Calculated properties

compound; space group; case; functional; remark; εs; measured
orthorhombic SbTaO4; Cmc2_1, orthorhombic; -; r²SCAN; -; 28.7; -
rhombohedral LuNaP2O6; R3, rhombohedral; -; r2SCAN+D3(BJ)-ATM; -; 8.8; -
orthorhombic Ti2Mg2SrO7; Imm2, orthorhombic; -3% uniaxial deformation along [100], cell otherwise fixed; r²SCAN; -; 48.4; -
rhombohedral HfLu2MgO6; R-3, rhombohedral; -; GGA-PBEsol; -; 15.6; -
orthorhombic AgScBaS2Se; Cmcm, orthorhombic; under an applied pressure of 2 GPa; GGA-PBEsol; doubtful; 23.7; -
monoclinic Lu2LaCs3S6; Cm, monoclinic; -; GGA-PBEsol; -; 13.1; -
tetragonal CuNaC2; P4/mmm, tetragonal; -; r2SCAN+D4; doubtful; 6.4; -
monoclinic Hf2Na2O5; C2/m, monoclinic; uniaxial strain ε = +0.75% along [100]; r²SCAN; -; 9.3; -
chalcopyrite SnMgP2; -; uniaxial strain ε = +1.2% along [110]; r²SCAN; -; 10.7; -
orthorhombic Na6Fr2Te3Se; Fmm2, orthorhombic; -; GGA-PBEsol; -; 9.2; -
orthorhombic ZnCdMg2Se4; Amm2, orthorhombic; -; GGA-PBEsol; -; 8.9; -
monoclinic Na2KPO3S; Cm, monoclinic; -1.5% (001) biaxial strain, out-of-plane dimension fixed; r²SCAN; -; 6.0; -
LiLu2NbO6; R3; -; GGA-PBEsol; -; 17.1; -
cubic AgLuFr2Br6; Fm-3m, cubic; uniaxial strain ε = -1.5% along [110]; GGA-PBEsol; -; 10.4; -
tetragonal ZnBe2MgSe4; P-42m, tetragonal; -; GGA-PBEsol; -; 8.7; -
monoclinic BiCuO2; C2/m, monoclinic; -; GGA-PBEsol; doubtful; 28.0; -
tetragonal GaCd2LiS4; I-42m, tetragonal; constrained to the LiZn2GaS4 lattice; GGA-PBEsol; -; 8.1; -
chalcopyrite ZnSiAs2; I-42d; -; r²SCAN; -; 12.6; -
tetragonal CaS2; I4/mcm, tetragonal; -; GGA-PBEsol; -; 11.3; -
Sr2CaPbS4; P2/m; -; GGA-PBEsol; -; 16.7; -
CsSnF2Br; Cm; +1.5% uniaxial strain along [010], other dimensions held; GGA-PBEsol; -; 12.8; -
fergusonite LaNbO4; C2/c; -; r²SCAN; -; 23.9; static permittivity 20 (ceramic, microwave frequency)
tetragonal MgBa2F6; I4/mmm, tetragonal; biaxially strained by +1.5% in the (001) plane; GGA-PBEsol; -; 18.9; -
NaZn2GaO4; I-42m; -; GGA-PBEsol; -; 8.1; -